Q: What does DFT-r2SCAN give for the nitrogen-on-oxygen substitutional defect in amorphous indium-gallium-zinc oxide (In:Ga:Zn molar ratio of 3:1:1) (O site originally coordinated by Zn (1.91 Å) and two In (2.02 and 2.03 Å)) (remark: a learned potential made the glass; not checked against measurements, and a related check on crystals missed; one site in one model)?
A: The reaction energy of filling the O vacancy (negative if favourable) (from ½N2, charge 0 when empty and -1 when filled, Fermi level at the conduction band minimum) is 1.61 eV.

Task: estimate the DFT-HSE06 result for one F atom replacing one O atom in amorphous In-Zn oxide (In:Zn atomic ratio 5:1) (O site with d(O–Zn) = 2.07 Å and d(O–In) = 2.16, 2.19, 2.33 Å in the defect-free cell) (remark: a learned potential made the glass; not checked against measurements; one site in one model).
Answer: reaction energy of filling the O vacancy (negative if favourable) (from ½F2, charge 0 when empty and +1 when filled, Fermi level at the conduction band minimum) -5.05 eV and reaction energy of filling the O vacancy (negative if favourable) (from ½F2, charge +2 when empty and +1 when filled, Fermi level at the conduction band minimum) -3.31 eV

Q: What does DFT-HSE06 give for one Cl atom replacing one O atom in amorphous Ga-Zn oxide (Ga:Zn atomic ratio 1:5) (site average) (remark: a learned potential made the glass; not checked against measurements)?
A: The reaction energy of filling the O vacancy (negative if favourable) (from ½Cl2, charge 0 when empty and +1 when filled, Fermi level at the conduction band minimum) is -1.47 eV and the reaction energy of filling the O vacancy (negative if favourable) (from ½Cl2, charge +2 when empty and +1 when filled, Fermi level at the conduction band minimum) is -2.44 eV.

Task: estimate the DFT-r2SCAN result for the nitrogen-on-oxygen substitutional defect in amorphous indium-gallium-zinc oxide (In:Ga:Zn molar ratio of 5:1:6) (at the oxygen site whose three bonds to indium measured 2.14, 2.20 and 2.21 Å before defect formation) (remark: a learned potential made the glass; not checked against measurements, and a related check on crystals missed; one site in one model).
Answer: reaction energy of filling the O vacancy (negative if favourable) (from ½N2, charge 0 when empty and -1 when filled, Fermi level at the conduction band minimum) 1.55 eV and reaction energy of filling the O vacancy (negative if favourable) (from ½N2, charge +2 when empty and -1 when filled, Fermi level at the conduction band minimum) 2.31 eV

Task: estimate the DD-PBE0 result for one F atom replacing one O atom in a-InGaZnO₄ at a reduced density of 4.75 g/cm³ (O site, d(O–Zn) = 1.95, 2.00, 2.05 Å and d(O–In) = 2.06 Å in the defect-free cell) (remark: a learned potential made the glass; not checked against measurements; one site in one model).
Answer: reaction energy of filling the O vacancy (negative if favourable) (from ½F2, charge 0 when empty and +1 when filled, Fermi level at the conduction band minimum) -3.92 eV and reaction energy of filling the O vacancy (negative if favourable) (from ½F2, charge +2 when empty and +1 when filled, Fermi level at the conduction band minimum) -5.50 eV

Task: estimate the HSE06 (relaxed in HSE06) result for F on O's site in amorphous In-Ga-Zn oxide (In:Ga:Zn = 1:4:1) (at an O site originally bonded to Ga at 1.91 Å, Zn at 1.92 Å, In at 2.44 Å) (remark: a learned potential made the glass; not checked against measurements; one site in one model).
Answer: reaction energy of filling the O vacancy (negative if favourable) (from ½F2, charge 0 when empty and +1 when filled, Fermi level at the conduction band minimum) -4.58 eV and reaction energy of filling the O vacancy (negative if favourable) (from ½F2, charge +2 when empty and +1 when filled, Fermi level at the conduction band minimum) -4.41 eV

Q: What does HSE06 (relaxed in HSE06) give for the nitrogen-on-oxygen substitutional defect in amorphous indium-gallium-zinc oxide (In:Ga:Zn molar ratio of 3:2:1) (O site with d(O–Ga) = 1.97 Å and d(O–In) = 2.12, 2.19, 2.22 Å in the defect-free cell) (remark: a learned potential made the glass; not checked against measurements, and a related check on crystals missed; one site in one model)?
A: The reaction energy of filling the O vacancy (negative if favourable) (from ½N2, charge 0 when empty and -1 when filled, Fermi level at the conduction band minimum) is 0.40 eV and the reaction energy of filling the O vacancy (negative if favourable) (from ½N2, charge +2 when empty and -1 when filled, Fermi level at the conduction band minimum) is 0.45 eV.

Task: estimate the DD-PBE0 result for the fluorine-on-oxygen substitutional defect in amorphous indium-gallium-zinc oxide (In:Ga:Zn molar ratio of 2:1:3) (site average) (remark: a learned potential made the glass; not checked against measurements; the sites that gave a value needn't be typical).
Answer: reaction energy of filling the O vacancy (negative if favourable) (from ½F2, charge +2 when empty and +1 when filled, Fermi level at the conduction band minimum) -4.70 eV

Q: What does DFT-HSE06 give for one F atom replacing one O atom in amorphous Ga-Zn oxide (Ga:Zn atomic ratio 2:1) (at an O site with original bond lengths of 1.82 and 1.84 Å (Ga–O) and 1.95 Å (Zn–O)) (remark: a learned potential made the glass; not checked against measurements; one site in one model; includes a lasting rearrangement of the glass)?
A: The reaction energy of filling the O vacancy (negative if favourable) (from ½F2, charge 0 when empty and +1 when filled, Fermi level at the conduction band minimum) is -3.98 eV and the reaction energy of filling the O vacancy (negative if favourable) (from ½F2, charge +2 when empty and +1 when filled, Fermi level at the conduction band minimum) is -5.15 eV.

Task: estimate the HSE06 (relaxed in HSE06) result for the nitrogen-on-oxygen substitutional defect in amorphous indium-gallium-zinc oxide (In:Ga:Zn molar ratio of 3:1:2) (at the oxygen site whose three bonds to indium measured 2.07, 2.13 and 2.15 Å before defect formation) (remark: a learned potential made the glass; not checked against measurements, and a related check on crystals missed; one site in one model).
Answer: reaction energy of filling the O vacancy (negative if favourable) (from ½N2, charge 0 when empty and -1 when filled, Fermi level at the conduction band minimum) 1.49 eV and reaction energy of filling the O vacancy (negative if favourable) (from ½N2, charge +2 when empty and -1 when filled, Fermi level at the conduction band minimum) 2.45 eV

Task: estimate the DD-PBE0 result for one N atom replacing one O atom in amorphous In-Zn oxide (In:Zn atomic ratio 1:2) (at an O site originally bonded to Zn at 1.93 Å, Zn at 2.07 Å, Zn at 2.07 Å, Zn at 2.15 Å, Zn at 2.16 Å) (remark: a learned potential made the glass; not checked against measurements, and a related check on crystals missed; one site in one model).
Answer: reaction energy of filling the O vacancy (negative if favourable) (from ½N2, charge 0 when empty and -1 when filled, Fermi level at the conduction band minimum) 0.03 eV and reaction energy of filling the O vacancy (negative if favourable) (from ½N2, charge +2 when empty and -1 when filled, Fermi level at the conduction band minimum) 0.86 eV

Task: estimate the DFT-r2SCAN result for the chlorine-on-oxygen substitutional defect in amorphous indium-gallium-zinc oxide (In:Ga:Zn molar ratio of 1:2:1) (fourfold oxygen site, bonds of 1.95 and 1.98 Å to Ga, 2.03 Å to Zn and 2.16 Å to In before defect formation) (remark: a learned potential made the glass; not checked against measurements; one site in one model).
Answer: reaction energy of filling the O vacancy (negative if favourable) (from ½Cl2, charge 0 when empty and +1 when filled, Fermi level at the conduction band minimum) -2.30 eV and reaction energy of filling the O vacancy (negative if favourable) (from ½Cl2, charge +2 when empty and +1 when filled, Fermi level at the conduction band minimum) -2.26 eV

Task: estimate the HISS result for one N atom replacing one O atom in amorphous In-Ga oxide (In:Ga atomic ratio 1:1) (at the oxygen site whose three bonds to gallium measured 1.85, 1.88 and 2.04 Å before defect formation) (remark: a learned potential made the glass; not checked against measurements, and a related check on crystals missed; one site in one model).
Answer: reaction energy of filling the O vacancy (negative if favourable) (from ½N2, charge 0 when empty and -1 when filled, Fermi level at the conduction band minimum) -0.74 eV and reaction energy of filling the O vacancy (negative if favourable) (from ½N2, charge +2 when empty and -1 when filled, Fermi level at the conduction band minimum) -1.22 eV

Task: estimate the DFT-r2SCAN result for F on O's site in amorphous In-Ga-Zn oxide (In:Ga:Zn = 1:1:4) (at an O site originally bonded to Zn at 1.99 Å, Zn at 2.03 Å, Zn at 2.04 Å, Zn at 2.09 Å) (remark: a learned potential made the glass; not checked against measurements; one site in one model).
Answer: reaction energy of filling the O vacancy (negative if favourable) (from ½F2, charge 0 when empty and +1 when filled, Fermi level at the conduction band minimum) -5.04 eV and reaction energy of filling the O vacancy (negative if favourable) (from ½F2, charge +2 when empty and +1 when filled, Fermi level at the conduction band minimum) -4.88 eV

Task: estimate the HISS result for one N atom replacing one O atom in amorphous Ga-Zn oxide (Ga:Zn atomic ratio 1:2) (4-fold O site, pre-defect Zn–O distances 1.90/1.92/1.95/2.04 Å) (remark: a learned potential made the glass; not checked against measurements, and a related check on crystals missed; one site in one model).
Answer: reaction energy of filling the O vacancy (negative if favourable) (from ½N2, charge 0 when empty and -1 when filled, Fermi level at the conduction band minimum) -0.15 eV and reaction energy of filling the O vacancy (negative if favourable) (from ½N2, charge +2 when empty and -1 when filled, Fermi level at the conduction band minimum) -1.47 eV

Q: What does DD-PBE0 give for one F atom replacing one O atom in amorphous In-Zn oxide (In:Zn atomic ratio 1:1) (site average) (remark: a learned potential made the glass; not checked against measurements)?
A: The reaction energy of filling the O vacancy (negative if favourable) (from ½F2, charge +2 when empty and +1 when filled, Fermi level at the conduction band minimum) is -4.53 eV.

Q: What does DFT-HSE06 give for one Cl atom replacing one O atom in amorphous In-Zn oxide (In:Zn atomic ratio 2:1) (at an O site originally bonded to Zn at 1.87 Å, In at 2.04 Å, Zn at 2.05 Å) (remark: a learned potential made the glass; not checked against measurements; one site in one model)?
A: The reaction energy of filling the O vacancy (negative if favourable) (from ½Cl2, charge 0 when empty and +1 when filled, Fermi level at the conduction band minimum) is -1.72 eV and the reaction energy of filling the O vacancy (negative if favourable) (from ½Cl2, charge +2 when empty and +1 when filled, Fermi level at the conduction band minimum) is -2.58 eV.

Q: What does DFT-r2SCAN give for the nitrogen-on-oxygen substitutional defect in amorphous indium-gallium-zinc oxide (In:Ga:Zn molar ratio of 4:2:3) (O site with d(O–Zn) = 1.94 Å and d(O–In) = 2.12, 2.24, 2.28 Å in the defect-free cell) (remark: a learned potential made the glass; not checked against measurements, and a related check on crystals missed; one site in one model)?
A: The reaction energy of filling the O vacancy (negative if favourable) (from ½N2, charge 0 when empty and -1 when filled, Fermi level at the conduction band minimum) is 0.45 eV and the reaction energy of filling the O vacancy (negative if favourable) (from ½N2, charge +2 when empty and -1 when filled, Fermi level at the conduction band minimum) is 0.90 eV.

Task: estimate the HISS result for the nitrogen-on-oxygen substitutional defect in amorphous indium-gallium-zinc oxide (In:Ga:Zn molar ratio of 2:1:2) (O site originally coordinated by Ga (1.90 Å) and two In (2.04 and 2.11 Å)) (remark: a learned potential made the glass; not checked against measurements, and a related check on crystals missed; one site in one model).
Answer: reaction energy of filling the O vacancy (negative if favourable) (from ½N2, charge 0 when empty and -1 when filled, Fermi level at the conduction band minimum) 0.08 eV and reaction energy of filling the O vacancy (negative if favourable) (from ½N2, charge +2 when empty and -1 when filled, Fermi level at the conduction band minimum) -0.11 eV

Q: What does DFT-r2SCAN give for chlorine substituting for oxygen in amorphous In₂O₃ (4-fold O site, pre-defect In–O distances 2.05/2.11/2.20/2.23 Å) (remark: a learned potential made the glass; not checked against measurements; one site in one model)?
A: The reaction energy of filling the O vacancy (negative if favourable) (from ½Cl2, charge 0 when empty and +1 when filled, Fermi level at the conduction band minimum) is -1.67 eV and the reaction energy of filling the O vacancy (negative if favourable) (from ½Cl2, charge +2 when empty and +1 when filled, Fermi level at the conduction band minimum) is -1.15 eV.

Q: What does DFT-HSE06 give for one N atom replacing one O atom in amorphous In-Ga oxide (In:Ga atomic ratio 1:5) (at an O site with original bond lengths of 1.87 and 1.89 Å (Ga–O) and 2.13 Å (In–O)) (remark: a learned potential made the glass; not checked against measurements, and a related check on crystals missed; one site in one model)?
A: The reaction energy of filling the O vacancy (negative if favourable) (from ½N2, charge 0 when empty and -1 when filled, Fermi level at the conduction band minimum) is -0.77 eV.

Task: estimate the HSE06 (relaxed in HSE06) result for nitrogen substituting for oxygen in amorphous Ga₂O₃ (at the oxygen site whose three bonds to gallium measured 1.79, 1.86 and 1.98 Å before defect formation) (remark: a learned potential made the glass; not checked against measurements, and a related check on crystals missed; one site in one model).
Answer: reaction energy of filling the O vacancy (negative if favourable) (from ½N2, charge 0 when empty and -1 when filled, Fermi level at the conduction band minimum) -0.21 eV and reaction energy of filling the O vacancy (negative if favourable) (from ½N2, charge +2 when empty and -1 when filled, Fermi level at the conduction band minimum) -3.02 eV

Q: What does DD-PBE0 give for F on O's site in amorphous In-Zn oxide (In:Zn = 1:3) (at an O site originally bonded to Zn at 1.93 Å, Zn at 2.02 Å, Zn at 2.03 Å, In at 2.11 Å) (remark: a learned potential made the glass; not checked against measurements; one site in one model)?
A: The reaction energy of filling the O vacancy (negative if favourable) (from ½F2, charge 0 when empty and +1 when filled, Fermi level at the conduction band minimum) is -3.75 eV and the reaction energy of filling the O vacancy (negative if favourable) (from ½F2, charge +2 when empty and +1 when filled, Fermi level at the conduction band minimum) is -4.64 eV.

Q: What does DFT-r2SCAN give for the chlorine-on-oxygen substitutional defect in amorphous indium-gallium-zinc oxide (In:Ga:Zn molar ratio of 1:1:2) (in place of an O atom that was bonded to two Zn (1.97, 2.07 Å) and two In (2.13, 2.29 Å)) (remark: a learned potential made the glass; not checked against measurements; one site in one model)?
A: The reaction energy of filling the O vacancy (negative if favourable) (from ½Cl2, charge 0 when empty and +1 when filled, Fermi level at the conduction band minimum) is -2.30 eV and the reaction energy of filling the O vacancy (negative if favourable) (from ½Cl2, charge +2 when empty and +1 when filled, Fermi level at the conduction band minimum) is -2.69 eV.